r²SCAN+SOC run on tetragonal Pd₈Mo (I4/mmm), +1.5% biaxial (001) strain at constant perpendicular cell length finished: calculated VBM–CBM gap = 0.0 eV
HSE12s+SOC run on monoclinic AgCuPd₂La₂Ca₂ (Cm), pressurized to 1 GPa finished: calculated VBM–CBM gap = 0.0 eV
HSEsol run on triclinic C₈H₉NSe (P-1), -0.75% isotropic strain within the (001) plane finished: electron effective mass = 1.50 m₀
PET-OMat-S (machine-learned potential) run on LiAuBi2Se4 (P2/m) finished: incompressibility = 37 GPa
LDA run on AlB2-type chromium diboride (remark: doubtful; without LO-TO splitting) finished: highest-frequency Γ mode without LO–TO splitting = 946 cm^-1
r2SCAN run on tetragonal HgInPd₁₀Se₂ (I4/mmm), -1% isotropic strain within the (001) plane finished: cell volume per atom = 17 Å3/atom
PET-OMat-S (machine-learned potential) run on monoclinic GaHg₂CuSe₃S (Cm) finished: cell volume per atom = 25 Å3/atom
r2SCAN run on trigonal In₃Ag₄Y₂ (P-3m1) finished: cell volume per atom = 22 Å3/atom